Computed values

| Crystal | Symmetry | Case | Theory | Remark | Result |
|---|---|---|---|---|---|
| gas-phase ion-pair formation e⁻ + As(tBu)Cl2 → As(tBu)Cl⁺ + Cl⁻ + e⁻ | - | - | CCSD(T)//ωB97X-D3(BJ) | not checked against measurements | thermochemical threshold at 0 K 7.70 eV |
| electron-attachment-induced cleavage of vapor-phase Ru(O)H into neutral RuH and the atomic oxygen anion | - | - | r²SCAN-D4//ωB97X-D3(BJ) | not checked against measurements | thermochemical threshold at 0 K 3.86 eV |
| pair of neutral H and Cd atoms in vacuum | - | lowest electronic state found, spin-unrestricted | scalar-relativistic r²SCAN | - | difference between the numbers of majority- and minority-spin electrons at 0.6 Å 1; difference between the numbers of majority- and minority-spin electrons at 0.7 Å 1; difference between the numbers of majority- and minority-spin electrons at 0.8 Å 1; difference between the numbers of majority- and minority-spin electrons at 0.9 Å 1; difference between the numbers of majority- and minority-spin electrons at 1 Å 1; difference between the numbers of majority- and minority-spin electrons at 1.1 Å 1 |
| underdense amorphous InGaZnO₄ of density 5.53 g/cm³ | - | nearest metal to an H on metal at interstitial H (charge -1) | HSE06 ΔSCF on r²SCAN geometries | not checked against measurements; a learned potential made the glass; without the cell's charged background, about 0.2 eV higher per unit of positive charge; some sites include a lasting rearrangement of the glass; most sites probably have a lower form | In 3d ⟨ΔEb⟩ over 9 In sites (zero at the mean In binding energy of the film without defects) -0.25 eV; lowest In 3d chemical shift from the mean indium binding energy in the defect-free film (9 sites where the atom is indium) -0.73 eV; Eb(In 3d, highest of 9 In sites) − Eb(In 3d, defect-free film mean) 0.00 eV; In 3d XPS binding energy shift from the indium average of the defect-free film, mean of the 5 sites coordinated to 4 O and 1 H -0.23 eV; In 3d XPS binding energy shift from the indium average of the defect-free film, mean of the 4 sites coordinated to 5 O and 1 H -0.28 eV; Zn 2p ⟨ΔEb⟩ over 15 Zn sites (zero at the mean Zn binding energy of the film without defects) -0.10 eV |
| gas-phase dissociative ionization e⁻ + Si(NEt2)(OMe)2 → Si(NEt2)(OMe) + OCH3⁺ (rearranged) + 2 e⁻ | - | - | r²SCAN-D4//ωB97X-D3(BJ) | not checked against measurements | thermochemical threshold at 0 K 10.25 eV |
| dissociation of adsorbed OH into H* and O* on Ir(111) at an O precoverage of 9.7 nm⁻² | - | 1.03 nm² cell | RPBE//rev-vdW-DF2 | the barrier may be too high, as the path starts above the reactants' lowest state; the layer rearranges into a higher form than its reference, and a lower one may exist; the search may have missed a lower arrangement of the layer | change in transition-state energy from the clean surface, with both energies relative to the gas 1.34 eV |
| sinoite (Si₂N₂O) | - | (Hᵢ–V(Si)) defect complex, charge -3, atom: N with 2 Si at 1.62 Å, 1.8 Å from the defect | HSE06 ΔSCF on r²SCAN geometries | such values missed their lab check | N 1s binding energy shift with respect to the pristine bulk -4.57 eV |
| bare Ru(0001) surface | - | ordered monolayer of the phosphonic acid C8H19O3P (R-PO(OH)2 → RPO3* + H2, R = octyl), 4.54 molecules per nm², 2 per cell | rev-vdW-DF2 | this kind of calculation missed its lab check | coating thickness t (highest atom of the surface before coating to highest atom of the monolayer, H ignored) 11.1 Å |
| gas-phase ion-pair formation e⁻ + SnMe2Br → SnMeBr⁺ + CH3⁻ + e⁻ | - | - | r²SCAN-D4//ωB97X-D3(BJ) | not checked against measurements | thermochemical threshold at 0 K 9.72 eV |
| dimerized Si(100)-(2×1) with one terminal Si-H bond per dimer atom | - | etch step (*Si)2SiH2 → the surface without it + SiH2(g) (SiH2 leaving; once the site has reacted with 1 H2), 1.18 nm² cell | r²SCAN+rVV10 | its k-points omit Γ, so the gap may be too wide | position of the slab's highest filled level prior to reaction, with the vacuum level set to zero -5.26 eV; slab LUMO energy vs. vacuum before the reaction step -3.52 eV; slab HOMO energy vs. vacuum after reaction, with any gas-phase product removed -5.36 eV; slab LUMO energy vs. vacuum after reaction, with any gas-phase product removed -4.35 eV |
| alpha-phase Al₂O₃ with a clean exposed (0001) plane | - | ordered monolayer of the amine C4H11N (R-NH2 → RNH2*, R = butyl), 5.11 molecules per nm², 1 per cell | BEEF-vdW on rev-vdW-DF2 geometries | this kind of calculation missed its lab check; such changes were mostly too negative | change in work function after coating, taken as the vacuum-level step with band bending neglected -3.71 eV |
| Cu | Fm3̄m, No. 225 | one nitrogen atom captured by a single vacancy, N next to 5 Cu, including the vacancy's formation, N taken from N2 gas | r²SCAN | not checked against measurements | heat of solution without zero-point correction 2.76 eV; heat of solution with zero-point correction 2.77 eV |